(Nb, N) co-substituted perovskite SrTiO$_3$ (1 Nb on Ti sites and 1 N on O sites per 4 formula units), most favorable arrangement found, cell and ions relaxed, space group P4, referred to pseudo-cubic axes a ≤ b ≤ c | PBEsol on r²SCAN+rVV10 geometries (remark: not checked against measurements) | mean Born effective charge Z*$_{aa}$ of Nb 7.24 e | average Nb Born charge Z* parallel to b 7.24 e | mean Born effective charge Z*$_{cc}$ of Nb 7.20 e | mean Born effective charge Z*$_{aa}$ of O -3.31 e | average O Born charge Z* parallel to b -3.31 e | mean Born effective charge Z*$_{cc}$ of O -2.80 e